DFT results

1. BaAgSi (P63/mmc), at the lattice parameters of BaCuSi: r2SCAN ρ_0λ along c 52.92 10⁻¹⁶ Ω m²
2. HfCuGe (P4/nmm): r2SCAN ρ_0λ along c 13.58 10⁻¹⁶ Ω m²
3. Hf4RhCu (P4/mmm), at the lattice parameters of Hf4RhAu: r2SCAN ρ_0λ along c 32.95 10⁻¹⁶ Ω m²
4. ZrCuSn (P-6m2), at the lattice parameters of ZrCuGa: r2SCAN ρ_0λ along c 25.38 10⁻¹⁶ Ω m²
5. Y3AuZn2 (P4/mmm): r2SCAN ρ_0λ along c 19.00 10⁻¹⁶ Ω m²
6. LaPtCu4 (P-6m2), at the lattice parameters of SrPtCu4: PBEsol ρ_0λ along c 9.949 10⁻¹⁶ Ω m²
7. Rh2CuAl3 (P3m1): PBEsol (remark: doubtful) ρ_0λ along c 27.29 10⁻¹⁶ Ω m²
8. ZrTiAg (P4/nmm): r2SCAN ρ_0λ along c 18.52 10⁻¹⁶ Ω m²
9. Ta2NbRu2Cu (P4mm): PBEsol ρ_0λ along c 40.01 10⁻¹⁶ Ω m², Poisson's ratio (Voigt–Reuss–Hill average) 0.360, isotropic aggregate V_P 5.010 km s⁻¹, polycrystalline shear wave velocity 2.341 km s⁻¹, Debye characteristic temperature from elastic data 316.0 K
10. LiAu2ZnAl (P3m1), at the lattice parameters of MgAu2ZnAl: PBEsol ρ_0λ along c 7.880 10⁻¹⁶ Ω m²
11. Ti2CuZn (I4/mmm): PBEsol ρ_0λ along c 10.97 10⁻¹⁶ Ω m²
12. Sr3InO (Pm-3m), -1% equibiaxial strain in (001): r2SCAN ρ_0λ along c 26.70 10⁻¹⁶ Ω m², strain energy 0.518 meV/atom, direction-averaged in-plane stress σ_ip (positive for tension) -0.381 GPa